When the Mössbauer hyperfine parameters of 119Sn in Sn$_{3}$Zn$_{6}$Y$_{2}$ (P$\bar{6}$2m) is calculated with r²SCAN, the isomer shift at Sn nuclei (CaSnO$_{3}$ or SnO$_{2}$ standard) is 1.74 mm/s, the Sn Mössbauer ΔE$_{Q}$ is -0.55 mm/s, the EFG V$_{zz}$ (Sn) is 6.56 ×10²¹ V/m² and the quadrupole asymmetry parameter for tin is 0.22.
When the 119Sn Mössbauer spectrum of YCoSn (Pnma) is calculated with r²SCAN, the isomer shift at Sn nuclei (CaSnO$_{3}$ or SnO$_{2}$ standard) is 1.62 mm/s, the Sn Mössbauer ΔE$_{Q}$ is -0.44 mm/s, the EFG V$_{zz}$ (Sn) is 4.89 ×10²¹ V/m² and the quadrupole asymmetry parameter for tin is 0.78.
When the 119Sn Mössbauer spectrum of NaCuSnS3 (P21/m) is calculated with r²SCAN, the isomer shift at Sn nuclei (CaSnO$_{3}$ or SnO$_{2}$ standard) is 1.43 mm/s, the Sn Mössbauer ΔE$_{Q}$ is -0.43 mm/s, the EFG V$_{zz}$ (Sn) is 4.57 ×10²¹ V/m² and the quadrupole asymmetry parameter for tin is 0.92.
When the Mössbauer hyperfine parameters of 119Sn in SnPd$_{5}$Ca (P4/mmm) is calculated with r²SCAN, the isomer shift at Sn nuclei (CaSnO$_{3}$ or SnO$_{2}$ standard) is 1.62 mm/s, the Sn Mössbauer ΔE$_{Q}$ is 0.45 mm/s, the EFG V$_{zz}$ (Sn) is -5.38 ×10²¹ V/m² and the quadrupole asymmetry parameter for tin is 0.00.